DFT results

According to transition-state theory on rev-vdW-DF2 on r²SCAN+rVV10 geometries, one H2O molecule in compacted amorphous SiO2 (remark: not checked against measurements; the glass is a bond-switching model; uncertain by an order of magnitude or more; a real film may be far more permeable; in some cells a lower path may be missing) has a log10 permeability in mol/(m s Pa) at 200 °C (dilute-gas limit, median of 5 cells) of -26.1, a log10 permeability in mol/(m s Pa) at 400 °C (dilute-gas limit, median of 5 cells) of -23.0 and a log10 permeability in mol/(m s Pa) at 900 °C (dilute-gas limit, median of 5 cells) of -19.8.